intermetallic ZrPtIn (P-62c) | r2SCAN | incompressibility 152 GPa
intermetallic Ba3Sr2Bi3 (P63/mcm) | r2SCAN+rVV10 | zz component of the Ba electric-field-gradient tensor in its principal axis system -7.14 ×10²¹ V/m² | asymmetry parameter of the electric field gradient at Ba 0.35 | magnitude of e²qQ/h at the Ba site 40.8 MHz | maximum barium nuclear quadrupole resonance (NQR) frequency 20.8 MHz | zz component of the Sr electric-field-gradient tensor in its principal axis system 0.95 ×10²¹ V/m² | asymmetry parameter of the electric field gradient at Sr 0.00
CoO6Si2Zn (Pbca) | r2SCAN+U | electron effective mass for density of states calculations 22 m_e | effective density of states in the conduction band at 300 K 2.6e+21 cm^-3 | separation between the lowest conduction band and the next one of the same spin 0.00 eV | mh* 25 m_e | hole DOS mass mdh 13 m_e | effective density of states for holes at T = 300 K 1.2e+21 cm^-3
manganese indium bromide MnIn3Br5 (I4/mcm) | r2SCAN+U+rVV10 | mean atomic spin moment of manganese including its induced spin density 5 μB